DFT results

monoclinic Na2LaYTeS3 (Pm, #6) by optB88-vdW (remark: doubtful: it includes the strain energy of another functional's geometry) -> mixing energy relative to Na2LaYS4 and Na2LaYTe4 in the P2/m structure 39.78 meV per atom